Calculated properties

When Mo thermal ALD on Mo(111) (precursor: Mo(C5H5)(CO)2(NO), reactant: HCOOH) (doses: 10 Pa for 2 s then 100 Pa for 10 s, with 5 s purges) is calculated with a mean-field microkinetic model on RPBE//rev-vdW-DF2 (worse than guessing on published processes) (remark: this model missed its lab check; the precursor already loosens a ligand as it lands; the model has no sink for the precursor's carbon, so any that stays limits growth; saturation is unsure, as dense layers rebuild the surface; no growth of Mo, with solid C favoured; that may be false, as this functional puts deposition too far uphill), the net Mo GPC at 100 °C is 0.011 atoms/nm². When the reaction O-SiMe(OMe)2* + H2O → O-SiMe(OH)(OMe)* + MeOH (co-reactant's ligand exchange; following O-H* + SiMe(OMe)3 → O-SiMe(OMe)2* + MeOH; the grafted Si is bonded to one O of the surface) on α-cristobalite SiO2(101) surface with 4.9 single silanol groups/nm² (1.63 nm² cell) is calculated with HSE06-D3(BJ)//r2SCAN+rVV10 (remark: not checked against measurements), the energy of adsorption of the unreacted species (exothermic taken as negative) is -0.71 eV, the energy of the separated products relative to the separated reactants is 0.08 eV, the ΔE_rxn (separated reactants → separated products, best site found) is -0.03 eV, the ΔE (separated reactants → adsorbed products, before desorption) is -0.72 eV and the energy change on desorption of the product molecule (adsorbed → gas) is 0.81 eV. We ran r2SCAN-D4/SMD//B3LYP-D4 on aqueous OH⁻-induced Ge–Ge bond cleavage in Ge(OGeH3)(GeH3)2–GeH3, a cluster model for germanium beneath its native oxide (3 further explicit waters, etchant at 1 mol/L, direct path with no adduct) (remark: this method missed its lab check) and found that its reactant-complex free energy at 25 °C, referenced to the free reactants is 28.9 kJ mol⁻¹, its G(TS2) − G(separated reactants) for H transfer at 25 °C is 68.2 kJ mol⁻¹ and its Gibbs free energy of the product complex relative to the separated reactants at 25 °C is 15.7 kJ mol⁻¹. We ran DFT-r2SCAN on F on O's site next to Hf on Al's site in α-Al2O3 (R-3c) (charge 0) (remark: such values missed their lab check, which had only other elements) and found that its Al 2p binding energy shift relative to defect-free bulk in the initial-state approximation (single atom 2.2 Å from the defect centre) is 0.30 eV, its aluminum 2p initial-state core-level shift (CLS) in binding energy with respect to the pristine crystal, for the one atom with the lower value among 2 inequivalent types 2.5 Å from the center of the defect is -1.56 eV, its initial-state ΔE_B(Al 2p) w.r.t. perfect crystal (one atom at r = 2.5 Å from defect center, higher-valued of 2 site types at this r) is 0.54 eV, its Al 2p binding energy shift relative to defect-free bulk in the initial-state approximation (single atom 3.0 Å from the defect centre) is -0.22 eV and its Al 2p binding energy shift relative to defect-free bulk in the initial-state approximation (single atom 3.8 Å from the defect centre) is -0.42 eV. When tetragonal (P42/nmc) Hf0.5Zr0.5O2 co-doped with Gd on 6.25% and Si on 3.12% of the cation sites, with compensating vacancies on 1.56% of the O sites (stress-free, one quasi-random Zr15Hf14Gd2SiO63 cell) is calculated with DFT (LDA) (remark: not checked against measurements), the mean optical dielectric constant is 5.27. We ran DFT-r2SCAN on an As vacancy in the interface region of Al2O3 on As-terminated GaAs(001) (3.6 Å into the GaAs from interface 1, the upper As-terminated (001) face of GaAs against Al2O3, at a site bonded to 4 Ga, Fermi level at the VBM of GaAs, against grey As) (remark: one site in one model; the defect moves or rebonds away from this site; not converged with the cell's size; not checked against measurements) and found that its E_form(q = -2) is 4.29 eV and its E_form(q = -3) is 5.05 eV. When an O atom (bonded to 3 Ga; 2.74 Å from the defect) at an O vacancy holding one H (charge +1; as H on metal; the missing O was bonded to 3 Ga; nearest metals Ga at 1.8 Å, Ga at 1.9 Å, Ga at 2.8 Å, Ga at 3.5 Å and Ga at 3.7 Å) in amorphous Ga-Zn oxide (Ga:Zn = 2:1) is calculated with DFT-r2SCAN (remark: not checked against measurements; a learned potential made the glass; includes a lasting rearrangement of the glass; without the cell's charged background, about 0.2 eV higher per unit of positive charge; with the core hole its sign may differ), the initial-state oxygen 1s core-electron binding energy minus its mean value in the film without defects is 0.45 eV and the change in the atom's initial-state O 1s binding energy on introducing the defect is -0.25 eV. When CO-precovered (11.2 nm⁻²), Al-terminated RuAl(100) with adsorbed AlH(CH3) (1.07 nm² cell) is calculated with RPBE//rev-vdW-DF2 (remark: the same calculation in rev-vdW-DF2 missed its lab check on clean surfaces; the layer rearranges into a higher form than its reference, and a lower one may exist; an adsorbed state may be short-lived; it binds differently on the clean surface), the coverage-induced change in adsorption energy from the clean surface (positive if weaker) is 1.31 eV. When the reaction 1/2 [Cu(Me-amd)]2(g) + Zn(C2H5)2(g) → Cu(s) + Zn(Me-amd)(C2H5)(g) + 1/2 C2H4(g) + 1/2 C2H6(g) (Me-amd: N,N'-dimethylacetamidinate) is calculated with r2SCAN+rVV10//rev-vdW-DF2 (remark: this method missed its lab check, putting depositions too far uphill), the ΔE_el for the reaction is -1.02 eV, the free energy of reaction, ΔG_r, at 200 °C and a partial pressure of 1 bar for each gas is -1.51 eV, the free energy of reaction, ΔG_r, at 300 °C and a partial pressure of 1 bar for each gas is -1.60 eV and the free energy of reaction, ΔG_r, at 400 °C and a partial pressure of 1 bar for each gas is -1.70 eV. When an O vacancy holding two H (charge +2) in indium gallium oxide (amorphous, 3 In per 1 Ga) is calculated with DFT-r2SCAN (remark: not checked against measurements; a learned potential made the glass; with the core hole its sign may differ; some sites include a lasting rearrangement of the glass), the 1σ of ΔE_B(O 1s, initial state) over 8 sites, each averaged over O within 4 Å of the defect except hydroxyl O, referenced to those atoms without the defect is 0.07 eV. We ran r2SCAN with a full core hole on an O atom (neighbours Ga at 1.84 Å (which has 5 O), In at 2.03 Å (5 O), In at 2.15 Å (6 O)) in a-In–Ga–Zn–O with cation ratio In:Ga:Zn = 3:2:1 (defect-free, quenched sample 4, 1 eV broadening, energy scale calibrated to ZnO's measured peak) (remark: such values missed their lab check; a learned potential made the glass) and found that its oxygen K-edge photoabsorption onset (defined by σ reaching 0.25 Mb) is 532.13 eV, its center of gravity of the O K-edge absorption from 528 to 548 eV is 538.43 eV, its O K-edge XAS peak position (1st of 2 peaks) is 533.9 eV and its O K-edge absorption peak energy (2nd of 2 peaks) is 536.8 eV. We ran DFT-r2SCAN on monoclinic (P21/c) Hf0.5Zr0.5O2 with Al on 3.12% of cation sites and H on 1.56% of anion sites (stress-free, one quasi-random Zr16Hf15AlO63H cell) (remark: not checked against measurements) and found that its smallest of the three pseudocubic lattice parameters is 5.133 angstrom, its intermediate-length cell edge in the pseudocubic setting is 5.184 angstrom and its longest pseudocubic lattice parameter is 5.323 angstrom.